{"compound": "Si–O scission (cluster: Si(OSiH3)2(CH3)-OSiH3, model for: low-k SiCOH, etchant: aq. HF with H3O⁺)", "system": "adduct-free direct pathway, 1 M etchant as a preformed complex, 3 added explicit waters", "method": "ωB97M-V/C-PCM//B3LYP-D4", "remark": "this method missed its lab check", "maximum Gibbs energy rise from the reactants or any minimum to a later transition state at 25 °C [kJ/mol]": 94.8, "log10 of the per-bond transition state theory rate in s⁻¹ at 25 °C with 1 M preformed etchant complex": -3.8}
{"compound": "the aqueous cleavage of the Si-O bond of Si(OH)3-OH by HF2⁻", "system": "3 further explicit waters, etchant at 1 mol/L, associative path", "method": "r2SCAN-D4/SMD//B3LYP-D4", "remark": "this method missed its lab check", "maximum Gibbs energy rise from the reactants or any minimum to a later transition state at 25 °C [kJ/mol]": 46.0, "log10(k_Eyring/s⁻¹) per bond at 25 °C with 1 mol/L etchant": 4.7}
{"compound": "aqueous cleavage of the Si-H bond of SiH-H on an edge of a ten-atom cage cut from silicon and capped with H, as on a (100) face (a cluster model of silicon) by HF", "system": "plus 3 explicit H2O, etchant conc. 1 M, proceeding associatively", "method": "ωB97M-V/C-PCM//B3LYP-D4", "remark": "this method missed its lab check", "maximum Gibbs energy rise from the reactants or any minimum to a later transition state at 25 °C [kJ/mol]": 97.6, "log10(k_Eyring/s⁻¹) per bond at 25 °C with 1 mol/L etchant": -4.3}
{"compound": "aqueous Si-O bond rupture in the SiF3-OSi(NH2)3 cluster model of Si oxynitride with HF and H3O⁺ as co-reactants", "system": "associative mechanism, 3 additional explicit waters, preformed etchant complex at 1 mol/L", "method": "r2SCAN-D4/SMD//B3LYP-D4", "remark": "this method missed its lab check", "maximum Gibbs energy rise from the reactants or any minimum to a later transition state at 25 °C [kJ/mol]": 34.7, "log10 of the per-bond transition state theory rate in s⁻¹ at 25 °C with 1 M preformed etchant complex": 6.7}
{"compound": "aqueous-phase Si-N cleavage by HF + HCl in Si(NHSiH3)2(OH)-NHSiH3 (SiN cluster model)", "system": "explicit solvation by 3 extra waters, 1 molar etchant in preassociated form, associative channel, distinct from the lowest channel identified", "method": "PBE0-D3(BJ)/SMD//B3LYP-D4", "remark": "this method missed its lab check; ωB97M-V's Si-N barriers are far below those from measured etch rates", "maximum Gibbs energy rise from the reactants or any minimum to a later transition state at 25 °C [kJ/mol]": 40.5}
{"compound": "Si–Cl bond-breaking reaction in the aqueous acid hydrolysis of Si(OH)3-Cl by H3O⁺", "system": "plus 3 explicit H2O, etchant conc. 1 M, proceeding associatively", "method": "LC-ωPBE-D3(BJ)/SMD//B3LYP-D4", "remark": "this method missed its lab check; probably too high, as the hydronium must stay beside the bond", "maximum Gibbs energy rise from the reactants or any minimum to a later transition state at 25 °C [kJ/mol]": 71.1, "log10(k_Eyring/s⁻¹) per bond at 25 °C with 1 mol/L etchant": 0.3}
{"compound": "HO2⁻-induced Ga–N scission in Ga(OH)2(H2O)-NHGa(OH)2(H2O) (a cluster mimicking GaN) in aqueous medium via a pathway that preserves the reagent's O–O bond", "system": "1 M etchant, 3 more waters treated explicitly, bond from the metal to the incoming group forms first", "method": "ωB97M-V/SMD//B3LYP-D4", "remark": "this method missed its lab check; the metal has fewer neighbors than in many solids, so may react far more easily than its film; the metal may hold too few waters; ωB97M-V's barriers on metals are below measured ones; forms with a further bridge, which can be much lower, were left out", "maximum Gibbs energy rise from the reactants or any minimum to a later transition state at 25 °C [kJ/mol]": 71.3, "log10(k_Eyring/s⁻¹) per bond at 25 °C with 1 mol/L etchant": 0.3}
{"compound": "aqueous etch step in which acid hydrolysis with H3O⁺ breaks the Si-N bond of SiF2-NH in silicon nitride modeled as the ring cluster SiF2NH(SiH2NH)2", "system": "plus 3 explicit H2O, etchant conc. 1 M, proceeding associatively", "method": "LC-ωPBE-D3(BJ)/SMD//B3LYP-D4", "remark": "this method missed its lab check; ωB97M-V's Si-N barriers are far below those from measured etch rates", "maximum Gibbs energy rise from the reactants or any minimum to a later transition state at 25 °C [kJ/mol]": 60.3, "log10(k_Eyring/s⁻¹) per bond at 25 °C with 1 mol/L etchant": 2.2}
{"compound": "aqueous cleavage of the Si-O bond of Si(OH)2-O in the ring Si(OH)2O(SiH2O) (a cluster model of strained SiO2) by acid hydrolysis with H3O⁺", "system": "plus 3 explicit H2O, etchant conc. 1 M, proceeding associatively", "method": "LC-ωPBE-D3(BJ)/SMD//B3LYP-D4", "remark": "this method missed its lab check; probably too high, as the hydronium must stay beside the bond", "maximum Gibbs energy rise from the reactants or any minimum to a later transition state at 25 °C [kJ/mol]": 52.3, "log10(k_Eyring/s⁻¹) per bond at 25 °C with 1 mol/L etchant": 3.6}
{"compound": "boron–fluorine bond rupture by water in [B(OH)3–F]⁻(aq)", "system": "3 further explicit waters, in pure water, dissociative path", "method": "LC-ωPBE-D3(BJ)/SMD//B3LYP-D4", "remark": "this method missed its lab check", "maximum Gibbs energy rise from the reactants or any minimum to a later transition state at 25 °C [kJ/mol]": 45.9, "per-bond log10 TST rate (rate in s⁻¹) in water alone at T = 25 °C": 4.7}
{"compound": "aqueous-phase Si–H bond breaking induced by the NH2O⁻ ion in the Si native-oxide model cluster Si(OSiH3)3–H", "system": "plus 3 explicit H2O, etchant conc. 1 M, proceeding associatively", "method": "PBE0-D3(BJ)/SMD//B3LYP-D4", "remark": "this method missed its lab check", "maximum Gibbs energy rise from the reactants or any minimum to a later transition state at 25 °C [kJ/mol]": 49.6, "log10(k_Eyring/s⁻¹) per bond at 25 °C with 1 mol/L etchant": 4.1}
{"compound": "cleavage by aqueous H3PO4 of the Si–N bond of Si(NH2)2-NH in cyclic Si(NH2)2NH(SiH2NH), a cluster model for silicon nitride", "system": "plus 3 explicit H2O, etchant conc. 1 M, proceeding directly with no adduct on a path other than the lowest found", "method": "LC-ωPBE-D3(BJ)/SMD//B3LYP-D4", "remark": "this method missed its lab check; rough, as a constrained structure stands in for a saddle; ωB97M-V's Si-N barriers are far below those from measured etch rates", "maximum Gibbs energy rise from the reactants or any minimum to a later transition state at 25 °C [kJ/mol]": 18.0}
{"compound": "F⁻-induced Si–N bond scission in Si(NH2)3-N(SiH3)2 (a cluster representing silicon nitride) in water", "system": "plus 3 explicit H2O, etchant conc. 1 M, proceeding associatively", "method": "DLPNO-CCSD(T)/CBS//B3LYP-D4 plus ωB97M-V/SMD solvation", "remark": "this method missed its lab check; ωB97M-V's Si-N barriers are far below those from measured etch rates", "maximum Gibbs energy rise from the reactants or any minimum to a later transition state at 25 °C [kJ/mol]": 88.2, "log10(k_Eyring/s⁻¹) per bond at 25 °C with 1 mol/L etchant": -2.7}
{"compound": "aqueous oxidation of the Si-B bond of SiH2(OH)-BH3⁻ (a cluster model of boron-doped silicon) by HO2⁻", "system": "3 additional explicit water molecules, 1 M etchant, single-step oxidation", "method": "r2SCAN-D4/SMD//B3LYP-D4", "remark": "this method missed its lab check; continuum solvation is poor at so high a charge", "maximum Gibbs energy rise from the reactants or any minimum to a later transition state at 25 °C [kJ/mol]": 45.7, "log10(k_Eyring/s⁻¹) per bond at 25 °C with 1 mol/L etchant": 4.8}
{"compound": "the aqueous cleavage of the Si-H bond of Si(OSiH3)(SiH3)(OH)-H (a cluster model of silicon with oxygen) by HF", "system": "3 further explicit waters, etchant at 1 mol/L, associative path", "method": "r2SCAN-D4/SMD//B3LYP-D4", "remark": "this method missed its lab check", "maximum Gibbs energy rise from the reactants or any minimum to a later transition state at 25 °C [kJ/mol]": 49.6, "log10(k_Eyring/s⁻¹) per bond at 25 °C with 1 mol/L etchant": 4.1}
{"compound": "aqueous-phase reaction of H2O with Si(OH)3-SiH2OH (Si cluster model) that breaks the Si-Si bond", "system": "pure water, 3 explicit water molecules added, via the associative pathway", "method": "DLPNO-CCSD(T)/CBS//B3LYP-D4 plus ωB97M-V/SMD solvation", "remark": "this method missed its lab check", "maximum Gibbs energy rise from the reactants or any minimum to a later transition state at 25 °C [kJ/mol]": 122.1, "per-bond log10 TST rate (rate in s⁻¹) in water alone at T = 25 °C": -8.6}
{"compound": "aqueous cleavage of the Si-Si bond of SiH2(OH)-SiH2BH3⁻ (a cluster model of boron-doped silicon) by HF", "system": "plus 3 explicit H2O, etchant conc. 1 M, proceeding associatively", "method": "LC-ωPBE-D3(BJ)/SMD//B3LYP-D4", "remark": "this method missed its lab check", "maximum Gibbs energy rise from the reactants or any minimum to a later transition state at 25 °C [kJ/mol]": 146.2, "log10(k_Eyring/s⁻¹) per bond at 25 °C with 1 mol/L etchant": -12.8}
{"compound": "neutral Si–N hydrolysis of Si(NH2)2F-N(SiH3)2 (Si3N4 cluster model) in water", "system": "pure water, 3 explicit water molecules added, via the associative pathway", "method": "LC-ωPBE-D3(BJ)/SMD//B3LYP-D4", "remark": "this method missed its lab check; probably overstates the barrier, as another protonated group would leave first; ωB97M-V's Si-N barriers are far below those from measured etch rates", "maximum Gibbs energy rise from the reactants or any minimum to a later transition state at 25 °C [kJ/mol]": 69.4, "per-bond log10 TST rate (rate in s⁻¹) in water alone at T = 25 °C": 0.6}
{"compound": "Si-Si bond cleavage in Si(OH)3-SiH2OH (a cluster model of silicon) by OH⁻ in aqueous solution", "system": "plus 3 explicit H2O, etchant conc. 1 M, proceeding associatively", "method": "LC-ωPBE-D3(BJ)/SMD//B3LYP-D4", "remark": "this method missed its lab check", "maximum Gibbs energy rise from the reactants or any minimum to a later transition state at 25 °C [kJ/mol]": 54.5, "log10(k_Eyring/s⁻¹) per bond at 25 °C with 1 mol/L etchant": 3.2}
{"compound": "aqueous cleavage of the Si-O bond of SiF2-O in the ring SiF2O(SiH2O)4 (a cluster model of SiO2) by OH⁻", "system": "plus 3 explicit H2O, etchant conc. 1 M, proceeding associatively", "method": "ωB97M-V/SMD//B3LYP-D4", "remark": "this method missed its lab check", "maximum Gibbs energy rise from the reactants or any minimum to a later transition state at 25 °C [kJ/mol]": 66.3, "log10(k_Eyring/s⁻¹) per bond at 25 °C with 1 mol/L etchant": 1.2}
{"compound": "the aqueous cleavage of the Si-O bond of Si(OSiH3)2(CH3)-OSiH3 (a cluster model of a low-k organosilicate) by HF", "system": "3 further explicit waters, etchant at 1 mol/L, associative path", "method": "LC-ωPBE-D3(BJ)/SMD//B3LYP-D4", "remark": "this method missed its lab check", "maximum Gibbs energy rise from the reactants or any minimum to a later transition state at 25 °C [kJ/mol]": 73.7, "log10(k_Eyring/s⁻¹) per bond at 25 °C with 1 mol/L etchant": -0.1}
{"compound": "wet-etch step in which aqueous NH2O⁻ breaks the Ge-Si bond of the SiGe cluster model GeH2(SiH3)-SiH3", "system": "direct reaction in 1 M etchant without forming an adduct, 3 extra explicit solvent waters", "method": "PBE0-D3(BJ)/SMD//B3LYP-D4", "remark": "this method missed its lab check; ωB97M-V's barriers for Ge and SiGe are far above those from measured etch rates", "maximum Gibbs energy rise from the reactants or any minimum to a later transition state at 25 °C [kJ/mol]": 134.3, "log10(k_Eyring/s⁻¹) per bond at 25 °C with 1 mol/L etchant": -10.7}
{"compound": "the aqueous cleavage of the Si-O bond of Si(OH)3-OSiH3 (a cluster model of SiO2) by water (helped by NH4⁺)", "system": "3 further explicit waters, etchant at 1 mol/L, associative path", "method": "r2SCAN-D4/SMD//B3LYP-D4", "remark": "this method missed its lab check", "maximum Gibbs energy rise from the reactants or any minimum to a later transition state at 25 °C [kJ/mol]": 76.9, "log10(k_Eyring/s⁻¹) per bond at 25 °C with 1 mol/L etchant": -0.7}
{"compound": "aqueous-phase Si-N cleavage by HF + H3PO4 in Si(NHSiH3)2(OH)-NHSiH3 (SiN cluster model)", "system": "3 further explicit waters, etchant at 1 mol/L, its parts already together, a second alternative to the lowest path found, associative path", "method": "ωB97M-V/C-PCM//B3LYP-D4", "remark": "this method missed its lab check; ωB97M-V's Si-N barriers are far below those from measured etch rates", "maximum Gibbs energy rise from the reactants or any minimum to a later transition state at 25 °C [kJ/mol]": 51.5}